Relaxed structures from a DFT study of an As vacancy near the interface of pseudomorphic In0.5Ga0.5As on InP(001)

They can include metastable forms and reference structures, such as a clean host or a free molecule. Learned potentials proposed many of the starting structures, and made any amorphous part.

A periodic cell (As111Ga48In144P80, charge +2, net moment 1 μB), relaxed in HSE06:
383
Lattice="11.8138 11.8138 0 -11.8138 11.8138 0 0 0 35.5036" pbc="T T T"
As -1.536 1.554 0.741
As 1.53 4.32 0.745
As -7.436 7.459 0.743
As 4.365 7.463 0.738
As -4.373 10.226 0.747
As 1.535 10.231 0.743
As 7.442 10.231 0.737
As -7.449 13.366 0.747
As -1.533 13.359 0.733
As 4.38 13.367 0.747
As -4.376 16.135 0.737
As 1.543 16.133 0.74
As -1.534 19.272 0.736
As 1.54 22.04 0.739
As -1.531 7.446 0.758
As 7.45 16.131 0.752
In -0.006 5.867 2.193
Ga -2.95 8.842 2.223
Ga 2.945 8.84 2.217
In -5.913 11.795 2.171
In 0 11.799 2.171
In 5.916 11.797 2.172
Ga -2.963 14.733 2.201
Ga 8.869 14.746 2.231
Ga -8.869 14.751 2.223
Ga 2.96 14.751 2.223
In -5.922 17.697 2.156
In 0.004 17.702 2.156
In 5.915 17.706 2.171
Ga -2.961 20.649 2.204
Ga 2.959 20.657 2.217
In 0.007 23.615 2.155
As 10.217 10.34 3.648
As -1.588 16.222 3.634
As -1.589 4.4 3.712
As 4.301 4.437 3.667
As -4.299 7.336 3.672
As 1.588 7.344 3.67
As -7.507 10.338 3.678
As -1.6 10.35 3.666
As 4.301 10.354 3.662
As -10.226 13.243 3.677
As -4.316 13.248 3.666
As 1.603 13.25 3.668
As 7.515 13.243 3.685
As 4.32 16.25 3.67
As 1.608 19.145 3.66
As -4.319 19.151 3.655
Ga 2.937 5.884 5.144
In -5.888 8.848 5.106
In 5.872 8.823 5.081
In -0.007 8.851 5.106
Ga 8.891 11.787 5.142
In -5.921 14.743 5.101
In 0.002 14.744 5.106
In 5.917 14.754 5.115
Ga -2.979 17.64 5.086
In 0.011 20.666 5.064
In -0.003 2.882 5.169
Ga -2.943 5.888 5.163
Ga -8.859 11.806 5.154
Ga -2.955 11.802 5.151
Ga 2.951 11.8 5.159
Ga 2.968 17.704 5.153
As -1.543 19.107 6.518
As -4.308 4.395 6.616
As 1.572 4.405 6.615
As -1.586 7.387 6.609
As 4.302 7.375 6.603
As -10.219 10.269 6.606
As -4.319 10.321 6.607
As 1.573 10.323 6.603
As 7.469 10.332 6.598
As -7.497 13.281 6.614
As -1.585 13.288 6.601
As 4.332 13.288 6.609
As -4.335 16.213 6.598
As 1.595 16.215 6.595
As 4.353 19.181 6.596
As 10.234 13.185 6.714
Ga -3.232 20.321 7.734
Ga -2.922 2.962 8.093
In -5.882 5.897 8.08
In 0 5.912 8.072
Ga -8.811 8.836 8.062
Ga 2.924 8.845 8.062
Ga -2.95 8.859 8.077
In -5.898 11.805 8.075
In -0.006 11.808 8.075
In 5.863 11.783 8.104
Ga -2.96 14.747 8.063
Ga -8.862 14.76 8.064
Ga 2.955 14.754 8.077
In -5.945 17.679 8.051
In 0.012 17.669 8.081
In -11.725 11.725 8.159
As -7.494 10.338 9.548
As -1.594 10.337 9.548
As 4.26 10.338 9.548
As -4.313 13.287 9.545
As 1.582 13.292 9.543
As 7.469 13.308 9.537
As -1.595 16.225 9.538
As 4.302 16.26 9.534
As 1.602 19.195 9.502
As -1.595 4.45 9.558
As 4.303 4.415 9.561
As -4.313 7.388 9.55
As 1.583 7.383 9.553
As -10.212 13.294 9.593
As -4.344 19.181 9.558
In 0.089 20.763 10.938
In 0.012 3.006 11.014
Ga -2.96 5.928 11.032
Ga 2.955 5.921 11.018
In -5.898 8.87 11.02
In -0.006 8.867 11.02
In 5.864 8.892 10.992
Ga -8.81 11.839 11.033
Ga -2.95 11.815 11.018
Ga 2.923 11.83 11.033
In -5.882 14.778 11.016
In 0 14.763 11.024
In 5.868 14.81 11.044
Ga -2.922 17.713 11.002
Ga 2.951 17.729 11.031
Ga 8.58 12.168 11.361
As -1.58 19.304 12.382
As -4.335 4.462 12.497
As 1.595 4.46 12.501
As -1.585 7.387 12.494
As 4.332 7.387 12.486
As 7.469 10.344 12.498
As -10.219 10.407 12.489
As -4.319 10.354 12.489
As 1.573 10.352 12.493
As -7.461 13.308 12.499
As -1.586 13.288 12.487
As 4.301 13.3 12.492
As -4.307 16.28 12.479
As 1.572 16.27 12.48
As 4.317 19.208 12.482
As -1.543 1.569 12.577
Ga 2.968 2.971 13.942
Ga -8.86 8.869 13.942
Ga -2.955 8.873 13.945
Ga 2.952 8.874 13.936
Ga -2.943 14.787 13.932
In -0.003 17.793 13.927
In 0.01 0.01 14.032
Ga -2.979 3.035 14.009
In -5.921 5.933 13.995
In 0.002 5.931 13.989
In 5.917 5.921 13.981
In -5.888 11.827 13.99
In -0.007 11.824 13.989
In 5.871 11.852 14.015
Ga 2.937 14.791 13.951
Ga -2.922 20.702 13.954
As 4.321 4.425 15.425
As -4.316 7.427 15.429
As 1.603 7.425 15.427
As -7.507 10.336 15.418
As -1.6 10.324 15.429
As 4.301 10.321 15.434
As 10.217 10.335 15.448
As -10.205 13.344 15.435
As -4.298 13.339 15.424
As 1.588 13.331 15.425
As 7.495 13.338 15.44
As 4.301 16.238 15.428
As -1.589 16.275 15.384
As -4.299 19.246 15.41
As 1.588 19.246 15.418
As -1.588 4.453 15.461
In 0.004 2.973 16.94
Ga -2.963 5.942 16.895
Ga 2.96 5.924 16.872
In -5.913 8.88 16.925
In 0.001 8.876 16.925
In 5.916 8.878 16.924
Ga -8.855 11.832 16.878
Ga -2.95 11.833 16.872
Ga 2.945 11.835 16.878
Ga 8.853 11.84 16.892
In -5.899 14.783 16.924
In -0.006 14.808 16.903
In 5.892 14.792 16.939
Ga -2.945 17.743 16.864
Ga 2.945 17.738 16.873
In 0.007 20.688 16.941
As 4.38 7.308 18.348
As -4.373 10.449 18.348
As -1.531 13.229 18.338
As -4.363 16.357 18.344
As 4.365 19.123 18.348
As -4.376 4.54 18.359
As 1.543 4.542 18.356
As -1.533 7.315 18.362
As -10.274 10.449 18.356
As 1.535 10.444 18.353
As 7.442 10.444 18.359
As -7.436 13.216 18.352
As 4.365 13.212 18.358
As 10.28 13.217 18.36
As 1.53 16.354 18.35
As -1.536 19.121 18.355
In -2.958 2.97 19.92
In 2.956 2.967 19.916
In -8.861 8.873 19.919
In -2.958 8.881 19.917
In 2.956 8.873 19.912
In 8.861 8.873 19.92
In -2.952 14.783 19.91
In 2.946 14.783 19.916
In 0 0.012 19.967
In -5.916 5.923 19.962
In 0 5.92 19.963
In 5.912 5.92 19.958
In -5.906 11.827 19.962
In -0.003 11.837 19.952
In 5.902 11.828 19.966
In -0.002 17.734 19.965
P 1.473 1.51 21.408
P -1.469 4.42 21.408
P -4.438 7.418 21.405
P 1.474 7.417 21.405
P 7.379 7.415 21.409
P -7.376 10.327 21.407
P -1.469 10.335 21.402
P 4.436 10.325 21.408
P -4.433 13.326 21.404
P 1.469 13.324 21.407
P 7.377 13.322 21.409
P -7.372 16.235 21.405
P -1.471 16.233 21.408
P 4.432 16.234 21.407
P 1.47 19.23 21.409
P -1.47 22.14 21.41
In 0 2.962 22.905
In -2.956 5.917 22.865
In 2.955 5.916 22.865
In -5.908 8.869 22.905
In -0.001 8.873 22.898
In 5.906 8.868 22.905
In -8.86 11.822 22.869
In -2.954 11.826 22.866
In 2.95 11.822 22.866
In 8.858 11.822 22.869
In -5.905 14.776 22.904
In -0.002 14.776 22.906
In 5.903 14.777 22.904
In -2.954 17.729 22.87
In 2.95 17.729 22.869
In -0.001 20.682 22.908
P -1.481 7.385 24.349
P -4.425 4.444 24.352
P 1.484 4.444 24.352
P 4.426 7.382 24.355
P 7.389 10.349 24.355
P -10.33 10.35 24.355
P -4.423 10.352 24.353
P 1.481 10.351 24.353
P -7.386 13.29 24.354
P -1.482 13.29 24.356
P 4.424 13.289 24.354
P 10.333 13.289 24.354
P -4.424 16.257 24.356
P 1.481 16.257 24.356
P -1.481 19.195 24.357
P 4.425 19.197 24.354
In -0.001 0.003 25.829
In -2.956 2.957 25.826
In 2.953 2.957 25.827
In -5.908 5.91 25.828
In -0.001 5.912 25.825
In 5.906 5.91 25.83
In -8.861 8.863 25.829
In -2.954 8.864 25.826
In 2.951 8.864 25.827
In 8.858 8.863 25.829
In -5.907 11.817 25.829
In -0.002 11.817 25.829
In 5.904 11.817 25.828
In -2.954 14.77 25.831
In 2.951 14.77 25.829
In -0.002 17.723 25.832
P 1.477 1.478 27.298
P -1.475 4.432 27.296
P 4.432 4.431 27.3
P -4.43 7.384 27.297
P 1.475 7.384 27.298
P 7.382 7.384 27.301
P -7.38 10.337 27.299
P -1.475 10.337 27.299
P 4.431 10.337 27.299
P 10.339 10.338 27.299
P -4.43 13.29 27.302
P 1.475 13.291 27.301
P 7.382 13.291 27.298
P -1.475 16.243 27.303
P 4.432 16.244 27.299
P 1.477 19.197 27.301
In -0.002 2.952 28.767
In -2.954 5.904 28.768
In 2.951 5.905 28.77
In -5.907 8.857 28.77
In -0.002 8.858 28.77
In 5.904 8.858 28.771
In -8.861 11.812 28.77
In -2.954 11.81 28.773
In 2.951 11.811 28.772
In 8.858 11.812 28.77
In -5.908 14.765 28.771
In -0.001 14.763 28.774
In 5.906 14.765 28.769
In -2.956 17.718 28.773
In 2.953 17.718 28.772
In -0.001 20.672 28.77
P -1.481 1.48 30.242
P 1.481 4.418 30.243
P -7.386 7.385 30.245
P -1.482 7.384 30.243
P 4.424 7.386 30.245
P -4.423 10.323 30.246
P 1.481 10.324 30.246
P 7.389 10.325 30.244
P -7.389 13.292 30.245
P -1.481 13.29 30.25
P 4.426 13.293 30.244
P -4.425 16.231 30.247
P 1.484 16.231 30.247
P 7.39 16.232 30.243
P -1.481 19.199 30.245
P 1.484 22.138 30.244
In -0.002 5.899 31.693
In -2.954 8.849 31.733
In 2.95 8.852 31.733
In -5.908 11.805 31.694
In -0.001 11.802 31.701
In 5.906 11.807 31.694
In -8.863 14.76 31.73
In -2.956 14.758 31.734
In 2.955 14.759 31.734
In 8.86 14.76 31.729
In -5.911 17.712 31.695
In 0 17.713 31.694
In 5.908 17.712 31.695
In -2.956 20.667 31.73
In 2.954 20.666 31.73
In -0.001 23.621 31.691
P -1.471 4.441 33.191
P 4.432 4.441 33.192
P -4.433 7.349 33.195
P 1.468 7.351 33.192
P -7.376 10.347 33.192
P -1.469 10.34 33.197
P 4.436 10.35 33.191
P 10.344 10.349 33.189
P -10.344 13.259 33.19
P -4.438 13.257 33.194
P 1.474 13.258 33.194
P 7.379 13.26 33.19
P -1.469 16.255 33.191
P 4.441 16.254 33.194
P -4.437 19.167 33.19
P 1.474 19.165 33.191
In -0.002 2.941 34.634
In -5.906 8.848 34.637
In -0.003 8.838 34.647
In 5.902 8.848 34.633
In -5.915 14.751 34.637
In 0 14.754 34.636
In 5.912 14.755 34.641
In 0 20.663 34.632
In -2.952 5.891 34.689
In 2.946 5.892 34.683
In -8.861 11.802 34.68
In -2.958 11.793 34.682
In 2.956 11.802 34.687
In 8.861 11.802 34.679
In -2.958 17.705 34.679
In 2.956 17.708 34.683

A periodic cell (As111Ga48In144P80, charge +1), relaxed in HSE06:
383
Lattice="11.8138 11.8138 0 -11.8138 11.8138 0 0 0 35.5036" pbc="T T T"
As 4.366 7.458 0.745
As 7.445 10.227 0.746
As -1.533 13.357 0.74
As -4.377 16.133 0.743
As 1.543 16.133 0.749
As -1.533 19.271 0.745
As 1.539 22.037 0.749
As -1.534 1.547 0.751
As 1.53 4.313 0.755
As -1.527 7.431 0.775
As -7.435 7.456 0.752
As -4.376 10.222 0.759
As 1.535 10.228 0.751
As -7.451 13.36 0.758
As 4.386 13.361 0.758
As 7.456 16.125 0.764
In -0.01 5.843 2.221
Ga -2.95 8.834 2.233
Ga 2.945 8.834 2.228
In -5.923 11.785 2.191
In 0 11.796 2.183
In 5.926 11.794 2.191
Ga -8.876 14.739 2.241
Ga -2.964 14.73 2.211
Ga 2.963 14.748 2.231
In -5.923 17.692 2.17
In 0.006 17.705 2.172
In 5.917 17.701 2.181
Ga -2.955 20.652 2.222
Ga 2.96 20.654 2.232
In 0.003 23.606 2.176
Ga 8.874 14.738 2.251
As -1.59 16.222 3.641
As -1.575 4.363 3.75
As 4.299 4.43 3.676
As -4.295 7.328 3.682
As 1.587 7.336 3.678
As -7.519 10.336 3.7
As -1.601 10.346 3.674
As 4.302 10.349 3.67
As 10.219 10.334 3.672
As -10.229 13.232 3.696
As -4.318 13.245 3.672
As 7.529 13.232 3.707
As 1.602 13.251 3.676
As 4.323 16.244 3.677
As -4.319 19.148 3.662
As 1.607 19.148 3.674
In -5.89 8.841 5.115
In -0.009 8.844 5.115
In 5.871 8.816 5.093
In -5.925 14.735 5.115
In 5.925 14.75 5.123
In 0.004 14.75 5.119
Ga -2.975 17.644 5.1
In 0.039 20.687 5.103
In -0.015 2.815 5.239
Ga -2.94 5.872 5.172
Ga 2.928 5.869 5.157
Ga -8.888 11.787 5.195
Ga -2.957 11.8 5.16
Ga 2.953 11.8 5.167
Ga 8.916 11.795 5.187
Ga 2.974 17.703 5.16
As -1.535 19.108 6.523
As -4.295 4.378 6.628
As 1.568 4.387 6.626
As -1.586 7.378 6.614
As 4.295 7.367 6.607
As -4.322 10.32 6.613
As 1.571 10.321 6.606
As 7.467 10.325 6.603
As -7.5 13.273 6.62
As -1.587 13.291 6.606
As 4.333 13.287 6.614
As -4.336 16.212 6.601
As 1.593 16.224 6.603
As 4.354 19.177 6.603
As -10.261 10.315 6.673
As 10.29 13.084 6.816
Ga -3.222 20.324 7.745
Ga -2.899 2.92 8.084
In -5.878 5.889 8.08
In -0.004 5.895 8.08
Ga 2.92 8.84 8.066
Ga -2.951 8.855 8.078
In -5.909 11.796 8.088
In -0.007 11.81 8.078
In 5.867 11.78 8.109
Ga -8.892 14.719 8.082
Ga -2.956 14.755 8.073
Ga 2.956 14.762 8.079
In -5.956 17.667 8.058
In 0.04 17.702 8.106
Ga 2.971 20.64 8.055
In -0.095 23.232 8.466
As -7.514 10.337 9.548
As -1.596 10.337 9.548
As 4.255 10.338 9.548
As -10.258 13.226 9.545
As -4.314 13.288 9.544
As 1.579 13.299 9.542
As 7.461 13.313 9.543
As -1.594 16.246 9.534
As 4.287 16.278 9.537
As 1.556 19.263 9.55
As -1.594 4.428 9.561
As 4.288 4.397 9.558
As -4.314 7.387 9.552
As 1.58 7.376 9.553
As -4.353 19.176 9.553
In -0.095 21.07 10.631
In 0.04 2.973 10.989
Ga -2.956 5.92 11.022
Ga 2.956 5.913 11.017
In -5.909 8.878 11.007
In -0.007 8.865 11.017
In 5.867 8.895 10.987
Ga -8.842 11.849 11.041
Ga -2.951 11.82 11.017
Ga 2.92 11.835 11.029
In -5.878 14.786 11.016
In -0.005 14.78 11.016
In 5.857 14.822 11.038
Ga -2.899 17.755 11.012
Ga 2.921 17.77 11.013
Ga 8.591 12.166 11.35
As -1.524 19.405 12.28
As -10.261 10.36 12.423
As -4.336 4.463 12.494
As 1.593 4.451 12.493
As -1.587 7.384 12.49
As 4.333 7.388 12.481
As -4.322 10.354 12.483
As 1.571 10.353 12.49
As 7.467 10.351 12.493
As -7.46 13.312 12.492
As -1.586 13.297 12.481
As 4.295 13.308 12.488
As -4.295 16.297 12.467
As 1.568 16.288 12.469
As 4.313 19.215 12.475
As -1.535 1.568 12.572
Ga -8.888 8.888 13.9
Ga -2.957 8.875 13.935
Ga 2.953 8.875 13.928
Ga -8.839 14.785 13.935
Ga -2.94 14.803 13.924
Ga 2.928 14.806 13.939
In -0.015 17.86 13.857
Ga -2.898 20.694 13.908
Ga -2.975 3.031 13.995
In -5.926 5.94 13.98
In 0.004 5.925 13.977
In 5.925 5.925 13.973
In -11.775 11.802 13.993
In -5.89 11.833 13.981
In -0.009 11.831 13.98
In 5.871 11.859 14.002
As -1.575 16.312 15.346
As 4.324 4.431 15.419
As -4.318 7.43 15.423
As 1.603 7.424 15.42
As -7.519 10.339 15.396
As -1.601 10.328 15.422
As 4.302 10.326 15.426
As 10.22 10.341 15.423
As -10.206 13.341 15.421
As -4.295 13.347 15.414
As 1.587 13.339 15.417
As 7.495 13.341 15.433
As 4.299 16.245 15.42
As -4.285 19.257 15.389
As 1.585 19.257 15.399
As -1.59 4.453 15.454
Ga -2.94 17.75 16.844
In 0.006 2.97 16.924
Ga -2.964 5.945 16.884
Ga 2.963 5.927 16.864
In -5.923 8.89 16.904
In 0.001 8.878 16.913
In 5.926 8.881 16.904
Ga -8.853 11.835 16.863
Ga -2.95 11.841 16.862
Ga 2.945 11.841 16.867
Ga 8.859 11.837 16.873
In -5.896 14.787 16.915
In -0.011 14.832 16.874
In 5.89 14.796 16.926
Ga 2.938 17.749 16.854
In 0.003 20.697 16.919
As 1.543 4.542 18.347
As 4.386 7.314 18.337
As 1.535 10.447 18.344
As 7.445 10.448 18.349
As -10.275 10.452 18.346
As -4.376 10.452 18.336
As -7.435 13.219 18.344
As -1.527 13.243 18.321
As -4.358 16.364 18.332
As 1.529 16.362 18.34
As -1.534 19.128 18.344
As 4.363 19.129 18.337
As -4.377 4.542 18.352
As -1.533 7.318 18.355
As 4.366 13.217 18.351
As 10.28 13.218 18.351
In -2.957 2.971 19.909
In 2.958 2.969 19.906
In 5.915 5.923 19.946
In -8.863 8.878 19.908
In -2.961 8.886 19.904
In 2.959 8.876 19.9
In 8.862 8.875 19.91
In -0.004 11.846 19.937
In -2.951 14.789 19.899
In 2.944 14.789 19.904
In 0.002 0.014 19.957
In -5.918 5.929 19.95
In 0.001 5.921 19.953
In -5.906 11.831 19.952
In 5.903 11.83 19.955
In -0.003 17.74 19.954
P 1.474 1.512 21.402
P -1.469 4.422 21.402
P -4.438 7.421 21.398
P 1.476 7.42 21.397
P 7.381 7.418 21.404
P -7.376 10.33 21.401
P -1.469 10.341 21.391
P 4.437 10.328 21.403
P -4.431 13.329 21.397
P 1.469 13.327 21.4
P 7.377 13.324 21.403
P -7.37 16.238 21.398
P -1.47 16.237 21.402
P 4.432 16.238 21.4
P 1.471 19.233 21.404
P -1.469 22.143 21.405
In 0 2.963 22.898
In -2.956 5.92 22.857
In 2.956 5.918 22.858
In -5.908 8.872 22.899
In -0.001 8.877 22.887
In 5.906 8.87 22.899
In -8.859 11.824 22.863
In -2.953 11.828 22.859
In 2.95 11.825 22.859
In 8.859 11.824 22.863
In -5.904 14.779 22.896
In -0.002 14.779 22.899
In 5.902 14.779 22.896
In -2.953 17.731 22.864
In 2.95 17.732 22.864
In -0.001 20.684 22.902
P -4.425 4.445 24.348
P 1.485 4.445 24.349
P -1.48 7.388 24.344
P -4.422 10.354 24.349
P 1.481 10.352 24.349
P 4.426 7.383 24.352
P -10.329 10.352 24.353
P 7.389 10.351 24.353
P -7.384 13.292 24.35
P -1.481 13.292 24.353
P 4.424 13.291 24.35
P 10.333 13.291 24.351
P -4.423 16.258 24.354
P 1.482 16.258 24.354
P -1.48 19.197 24.355
P 4.426 19.198 24.352
In -0.001 0.004 25.827
In -2.956 2.958 25.823
In 2.954 2.958 25.824
In -5.908 5.911 25.826
In -0.001 5.913 25.821
In 5.906 5.91 25.827
In -8.86 8.864 25.828
In -2.953 8.865 25.823
In 2.951 8.865 25.824
In 8.858 8.863 25.828
In -5.906 11.818 25.826
In -0.001 11.818 25.827
In 5.904 11.818 25.826
In -2.954 14.771 25.829
In 2.951 14.771 25.827
In -0.001 17.723 25.831
P 1.478 1.478 27.298
P -1.474 4.432 27.294
P -4.429 7.385 27.297
P 1.476 7.385 27.298
P 7.383 7.383 27.302
P -7.379 10.337 27.299
P -1.474 10.337 27.299
P 4.431 10.337 27.299
P 10.34 10.337 27.299
P -4.429 13.29 27.302
P 1.476 13.29 27.301
P 7.383 13.292 27.297
P -7.381 16.244 27.3
P -1.474 16.242 27.305
P 4.433 16.244 27.299
P 1.478 19.197 27.301
In -0.001 2.952 28.768
In -2.954 5.904 28.77
In 2.951 5.904 28.772
In -5.906 8.857 28.773
In -0.001 8.857 28.772
In 5.904 8.857 28.773
In -8.86 11.811 28.771
In -2.953 11.809 28.776
In 2.951 11.81 28.775
In 8.859 11.811 28.771
In -5.908 14.764 28.773
In -0.001 14.761 28.778
In 5.906 14.764 28.772
In -2.956 17.717 28.776
In 2.954 17.717 28.775
In -0.001 20.671 28.772
P -1.48 1.478 30.244
P 1.482 4.417 30.245
P -7.385 7.383 30.249
P -1.481 7.383 30.246
P 4.424 7.384 30.249
P -4.422 10.321 30.25
P 7.389 10.324 30.246
P -7.388 13.29 30.247
P 4.426 13.292 30.247
P 7.391 16.231 30.245
P -1.48 19.198 30.248
P 1.484 22.137 30.246
P 1.481 10.323 30.25
P -1.48 13.287 30.255
P -4.425 16.229 30.251
P 1.485 16.229 30.25
In -0.002 5.896 31.7
In -2.953 8.846 31.74
In 2.95 8.85 31.74
In -5.908 11.803 31.7
In -0.001 11.798 31.712
In 5.906 11.805 31.7
In -8.863 14.757 31.735
In -2.956 14.755 31.741
In 2.956 14.757 31.741
In 8.86 14.758 31.735
In -5.911 17.71 31.703
In 0 17.711 31.701
In 5.909 17.71 31.703
In -2.955 20.665 31.736
In 2.954 20.664 31.736
In -0.001 23.619 31.697
P -1.47 4.437 33.197
P 4.432 4.437 33.199
P -4.431 7.345 33.202
P 1.469 7.347 33.199
P -7.376 10.345 33.197
P -1.469 10.334 33.208
P 4.437 10.347 33.196
P 10.345 10.346 33.194
P -10.343 13.255 33.195
P -4.438 13.254 33.201
P 1.476 13.255 33.202
P 7.38 13.257 33.195
P -1.469 16.253 33.197
P 4.444 16.25 33.202
P -4.437 19.165 33.196
P 1.474 19.163 33.197
In -0.003 2.935 34.645
In -5.906 8.844 34.647
In 5.903 8.845 34.644
In -5.918 14.746 34.649
In 0.001 14.753 34.646
In 0.002 20.661 34.642
In -2.951 5.886 34.7
In 2.944 5.886 34.695
In -0.004 8.828 34.662
In -8.862 11.797 34.691
In -2.961 11.788 34.695
In 2.959 11.798 34.699
In 8.862 11.8 34.689
In 5.915 14.752 34.653
In -2.957 17.704 34.69
In 2.958 17.706 34.693
